4H-SiC (P6_3mc, no. 186), substitutional Mg impurity at the Si site next to a substitutional F impurity at the C site (Mg(Si)–F(C)), in its lowest form at each charge
functional: DFT-r2SCAN
remark: not checked against measurements
relaxation volume (charge -1, Fermi level at the valence band top): 10.5 Å³
relaxation volume (charge -1, Fermi level at the conduction band bottom): 10.2 Å³
slope of the formation energy with tensile biaxial strain in the (001) plane (charge -1, Fermi level at the valence band top): -71 meV/%
slope of the formation energy with tensile strain under uniaxial stress along [100] (charge -1, Fermi level at the valence band top, minimum over orientations): -63 meV/%
slope of the formation energy with tensile strain under uniaxial stress along [100] (charge -1, Fermi level at the valence band top, maximum over orientations): 39 meV/%

monoclinic ZrO2 (P2_1/c, no. 14), substitutional Ti impurity at the Zr site next to a substitutional Ca impurity at the Zr site (Ti(Zr)–Ca(Zr)), in its lowest form at each charge
functional: DFT-r2SCAN
remark: the pair may not be bound; not checked against measurements
relaxation volume (charge -3, Fermi level at the valence band top): 9.0 Å³
relaxation volume (charge -3, Fermi level at the conduction band bottom): 8.7 Å³

zinc-blende CdTe (F-43m), F on Te's site, in its lowest form at each charge
functional: DD-r2SCAN
remark: not checked against measurements
relaxation volume (charge +1, Fermi level at the valence band top): 4.9 Å³
relaxation volume (charge +1, Fermi level at the conduction band bottom): 18.3 Å³
slope of the formation energy with tensile biaxial strain in the (001) plane (charge +1, Fermi level at the valence band top, minimum over orientations): -21 meV/%
slope of the formation energy with tensile biaxial strain in the (001) plane (charge +1, Fermi level at the valence band top, maximum over orientations): 17 meV/%
slope of the formation energy with tensile strain under uniaxial stress along [110] (charge +1, Fermi level at the valence band top, minimum over orientations): -16 meV/%
slope of the formation energy with tensile strain under uniaxial stress along [110] (charge +1, Fermi level at the valence band top, maximum over orientations): 33 meV/%

bixbyite In2O3, substitutional N impurity at the O site next to a substitutional Ga impurity at the In site (N(O)–Ga(In)), in its lowest form at each charge
functional: DD-r2SCAN
remark: not checked against measurements
relaxation volume (charge +1, Fermi level at the valence band top): -4.5 Å³
relaxation volume (charge +1, Fermi level at the conduction band bottom): 1.2 Å³
slope of the formation energy with tensile biaxial strain in the (001) plane (charge +1, Fermi level at the valence band top, minimum over orientations): -22 meV/%
slope of the formation energy with tensile biaxial strain in the (001) plane (charge +1, Fermi level at the valence band top, maximum over orientations): 168 meV/%
slope of the formation energy with tensile strain under uniaxial stress along [110] (charge +1, Fermi level at the valence band top, minimum over orientations): -69 meV/%
slope of the formation energy with tensile strain under uniaxial stress along [110] (charge +1, Fermi level at the valence band top, maximum over orientations): 103 meV/%

baddeleyite-type HfO2, O monovacancy next to a substitutional Lu impurity at the Hf site (V(O)–Lu(Hf)), in its lowest form at each charge
functional: DD-r2SCAN
remark: not checked against measurements
relaxation volume (charge -1, Fermi level at the valence band top): 4.2 Å³
relaxation volume (charge -1, Fermi level at the conduction band bottom): 3.0 Å³
slope of the formation energy with tensile biaxial strain in the (001) plane (charge -1, Fermi level at the valence band top): -111 meV/%
slope of the formation energy with tensile strain under uniaxial stress along [100] (charge -1, Fermi level at the valence band top): -68 meV/%

nickel silicide NiSi2 (Fm-3m, no. 225), O(i) migration, at the highest saddle for diffusion in three dimensions, O next to 3 Si and 1 Ni
functional: DFT-r2SCAN
remark: rough, from a coarse k-mesh
relaxation volume: 10.0 Å³

tungsten silicide WSi2 (I4/mmm, no. 139), C substituting for W in an off-center position
functional: DFT-r2SCAN
relaxation volume (225-site supercell): 0.9 Å³
distance from the defect atom to the nearest Si atom: 1.78 Å
displacement of the C defect atom from the center of its site: 1.17 Å
Bader charge of the C defect atom: -2.99 e

diamond-cubic Ge (Fd-3m, no. 227), F interstitial defect next to a substitutional Bi dopant (F(i)–Bi(Ge)), in its lowest form at each charge
functional: DD-r2SCAN
relaxation volume (charge 0): 24.7 Å³
slope of the formation energy with tensile biaxial strain in the (001) plane (charge 0): -148 meV/%
slope of the formation energy with tensile strain under uniaxial stress along [110] (charge 0, minimum over orientations): -77 meV/%
slope of the formation energy with tensile strain under uniaxial stress along [110] (charge 0, maximum over orientations): -68 meV/%

wurtzite GaN, substitutional Mg impurity at the Ga site next to a substitutional Ca impurity at the Ga site (Mg(Ga)–Ca(Ga)), in its lowest form at each charge
functional: DFT-HSE06
remark: the pair may not be bound; not checked against measurements
relaxation volume (charge -2, Fermi level at the valence band top): 14.6 Å³
relaxation volume (charge -2, Fermi level at the conduction band bottom): 2.4 Å³
slope of the formation energy with tensile biaxial strain in the (001) plane (charge -2, Fermi level at the valence band top): -292 meV/%
slope of the formation energy with tensile strain under uniaxial stress along [100] (charge -2, Fermi level at the valence band top, minimum over orientations): -100 meV/%
slope of the formation energy with tensile strain under uniaxial stress along [100] (charge -2, Fermi level at the valence band top, maximum over orientations): -99 meV/%

titanium nitride Ti2N (P4_2/mnm, no. 136), S interstitial defect (S(i)), most stable site, S takes a site of N and pushes that atom out, S next to 6 Ti, host N displaced off the lattice sites
functional: DFT-r2SCAN
remark: rough, from a coarse k-mesh
relaxation volume: 14.8 Å³

CuAu-I ordered InGaAs2 (P-4m2), Te on As's site next to a vacancy of Ga, an ordered alloy, in its lowest form at each charge
functional: DFT-HSE06
remark: not checked against measurements
relaxation volume (charge -1, Fermi level at the valence band top): -1.9 Å³
relaxation volume (charge -1, Fermi level at the conduction band bottom): -18.5 Å³
slope of the formation energy with tensile biaxial strain in the (001) plane (charge -1, Fermi level at the valence band top): 4 meV/%
slope of the formation energy with tensile strain under uniaxial stress along [100] of the tetragonal cell (charge -1, Fermi level at the valence band top, minimum over orientations): -7 meV/%
slope of the formation energy with tensile strain under uniaxial stress along [100] of the tetragonal cell (charge -1, Fermi level at the valence band top, maximum over orientations): 10 meV/%

zincblende ZnSe, substitutional P impurity at the Se site (P(Se)), in its lowest form at each charge
functional: DFT-HSE06
remark: not checked against measurements
relaxation volume (charge -1, Fermi level at the valence band top): -4.9 Å³
relaxation volume (charge -1, Fermi level at the conduction band bottom): -16.4 Å³
slope of the formation energy with tensile biaxial strain in the (001) plane (charge -1, Fermi level at the valence band top): 16 meV/%
slope of the formation energy with tensile strain under uniaxial stress along [110] (charge -1, Fermi level at the valence band top): 8 meV/%

HfSiO4 (I4_1/amd, no. 141), As interstitial defect (As(i)), in the lowest form on its migration path
functional: DFT-HSE06
remark: a rival form or path lies close; not checked against measurements
relaxation volume (charge +3, Fermi level at the valence band top): 17.7 Å³
relaxation volume (charge +3, Fermi level at the conduction band bottom): 29.5 Å³

cubic ZrN, Zr monovacancy next to a substitutional Sn impurity at the Zr site (V(Zr)–Sn(Zr)), in the lowest form on its migration path
functional: RPBE
remark: a rival form or path lies close; not checked against measurements
relaxation volume: 0.2 Å³

α-quartz SiO2 (P3221), Hf on Si's site next to interstitial O, in its lowest form at each charge
functional: DD-r2SCAN
remark: not checked against measurements
relaxation volume (charge -1, Fermi level at the valence band top): 32.5 Å³
relaxation volume (charge -1, Fermi level at the conduction band bottom): 11.8 Å³

ordered Hf0.5Zr0.5O2 (Pc, no. 7), substitutional Y impurity at the Zr site next to a substitutional Ta impurity at the Hf site (Y(Zr)–Ta(Hf)), an ordered alloy, in its lowest form at each charge
functional: DD-r2SCAN
remark: not checked against measurements
relaxation volume (charge -1, Fermi level at the valence band top): 5.4 Å³
relaxation volume (charge -1, Fermi level at the conduction band bottom): 3.3 Å³

sinoite (Si2N2O), B interstitial defect (B(i)), in the lowest form on its migration path
functional: DFT-HSE06
remark: a rival form or path lies close; not checked against measurements
relaxation volume (charge +3, Fermi level at the valence band top): -5.5 Å³
relaxation volume (charge +3, Fermi level at the conduction band bottom): 22.3 Å³

alpha-Ti (P63/mmc), interstitial He, in the lowest form on its migration path
functional: DFT-PBEsol
remark: a rival form or path lies close; this method missed its lab check
relaxation volume: 6.7 Å³

wurtzite AlN (P6_3mc, no. 186), substitutional Y impurity at the Al site next to a substitutional Mg impurity at the Al site (Y(Al)–Mg(Al)), in its lowest form at each charge
functional: HSEsol
remark: not checked against measurements
relaxation volume (charge +1, Fermi level at the valence band top): 16.2 Å³
relaxation volume (charge +1, Fermi level at the conduction band bottom): 23.0 Å³
slope of the formation energy with tensile biaxial strain in the (001) plane (charge +1, Fermi level at the valence band top): -321 meV/%
slope of the formation energy with tensile strain under uniaxial stress along [100] (charge +1, Fermi level at the valence band top, minimum over orientations): -130 meV/%
slope of the formation energy with tensile strain under uniaxial stress along [100] (charge +1, Fermi level at the valence band top, maximum over orientations): -90 meV/%

rutile SnO2 (P4_2/mnm, no. 136), Sn monovacancy next to a substitutional Ta impurity at the Sn site (V(Sn)–Ta(Sn)), in the lowest form on its migration path
functional: DFT-r2SCAN
remark: not checked against measurements
relaxation volume (charge -3, Fermi level at the valence band top): 7.3 Å³
relaxation volume (charge -3, Fermi level at the conduction band bottom): -18.4 Å³

titanium aluminum carbide Ti2AlC (P6_3/mmc, no. 194), Cl interstitial defect (Cl(i)), most stable site, Cl next to 2 Ti and 3 Al
functional: DFT-r2SCAN
remark: rough, from a coarse k-mesh
relaxation volume: 10.6 Å³

rhombohedral LaAlO3 (R-3c), Mg on Al's site next to Sr on La's site, in its lowest form at each charge
functional: DD-r2SCAN
remark: rough, as the host's stress is far from linear; not checked against measurements
relaxation volume (charge 0): 11.7 Å³
slope of the formation energy with tensile biaxial strain in the (001) plane (charge 0): -295 meV/%
slope of the formation energy with tensile strain under uniaxial stress along [100] (charge 0, minimum over orientations): -99 meV/%
slope of the formation energy with tensile strain under uniaxial stress along [100] (charge 0, maximum over orientations): -37 meV/%

CaF2 (Fm-3m), Sn on Ca's site next to a vacancy of Ca, in the lowest form on its migration path
functional: DFT-PBEsol
remark: a rival form or path lies close; not checked against measurements
relaxation volume (charge 0): 3.0 Å³

BN (F-43m), interstitial Ag, in the lowest form on its migration path
functional: DFT-r2SCAN
remark: not checked against measurements
relaxation volume (charge +1, Fermi level at the valence band top): 22.5 Å³
relaxation volume (charge +1, Fermi level at the conduction band bottom): 23.0 Å³

zinc-blende InP (F-43m), Mg on In's site next to Sn on In's site, in its lowest form at each charge
functional: DFT-HSE06
relaxation volume (charge 0): -2.6 Å³
slope of the formation energy with tensile biaxial strain in the (001) plane (charge 0, minimum over orientations): 8 meV/%
slope of the formation energy with tensile biaxial strain in the (001) plane (charge 0, maximum over orientations): 12 meV/%
slope of the formation energy with tensile strain under uniaxial stress along [110] (charge 0, minimum over orientations): 3 meV/%
slope of the formation energy with tensile strain under uniaxial stress along [110] (charge 0, maximum over orientations): 6 meV/%

monoclinic Ga2O3, substitutional S impurity at the O site next to a substitutional S impurity at the O site (S(O)–S(O)), in its lowest form at each charge
functional: DD-r2SCAN
remark: not checked against measurements
relaxation volume (charge +2, Fermi level at the valence band top): 19.3 Å³
relaxation volume (charge +2, Fermi level at the conduction band bottom): 33.7 Å³
slope of the formation energy with tensile biaxial strain in the (001) plane (charge +2, Fermi level at the valence band top): -180 meV/%
slope of the formation energy with tensile strain under uniaxial stress along [100] (charge +2, Fermi level at the valence band top): 4 meV/%

sphalerite ZnTe, substitutional Al impurity at the Zn site next to a substitutional Al impurity at the Zn site (Al(Zn)–Al(Zn)), in its lowest form at each charge
functional: DFT-r2SCAN
remark: not checked against measurements
relaxation volume (charge 0): 8.4 Å³
slope of the formation energy with tensile biaxial strain in the (001) plane (charge 0, minimum over orientations): -36 meV/%
slope of the formation energy with tensile biaxial strain in the (001) plane (charge 0, maximum over orientations): 0 meV/%
slope of the formation energy with tensile strain under uniaxial stress along [110] (charge 0, minimum over orientations): -35 meV/%
slope of the formation energy with tensile strain under uniaxial stress along [110] (charge 0, maximum over orientations): 8 meV/%

wurtzite ZnO (P6_3mc, no. 186), substitutional Li impurity at the Zn site next to a substitutional Ga impurity at the Zn site (Li(Zn)–Ga(Zn)), in its lowest form at each charge
functional: DD-r2SCAN
remark: not checked against measurements
relaxation volume (charge 0): -3.8 Å³
slope of the formation energy with tensile biaxial strain in the (001) plane (charge 0): 37 meV/%
slope of the formation energy with tensile strain under uniaxial stress along [100] (charge 0, minimum over orientations): 9 meV/%
slope of the formation energy with tensile strain under uniaxial stress along [100] (charge 0, maximum over orientations): 11 meV/%

alpha-Al2O3 (R-3c), F on O's site next to Ga on Al's site, in its lowest form at each charge
functional: DFT-r2SCAN
remark: not checked against measurements
relaxation volume (charge -1, Fermi level at the valence band top): 14.2 Å³
relaxation volume (charge -1, Fermi level at the conduction band bottom): 6.2 Å³
slope of the formation energy with tensile biaxial strain in the (001) plane (charge -1, Fermi level at the valence band top): -500 meV/%
slope of the formation energy with tensile strain under uniaxial stress along [100] (charge -1, Fermi level at the valence band top, minimum over orientations): -192 meV/%
slope of the formation energy with tensile strain under uniaxial stress along [100] (charge -1, Fermi level at the valence band top, maximum over orientations): -166 meV/%

tungsten nitride WN (Pm-3m, no. 221), oxygen trapped by the nitrogen vacancy, O next to 4 W
functional: DFT-r2SCAN
remark: rough, from a coarse k-mesh
relaxation volume: 0.2 Å³

rutile GeO2, substitutional Ta impurity at the Ge site (Ta(Ge)), in its lowest form at each charge
functional: DD-r2SCAN
remark: not checked against measurements
relaxation volume (charge 0): 8.3 Å³

molybdenum phosphide MoP (P-6m2, no. 187), carbon trapped by the molybdenum vacancy, C next to 3 P and 1 Mo
functional: DFT-r2SCAN
remark: rough, from a coarse k-mesh
relaxation volume: -0.3 Å³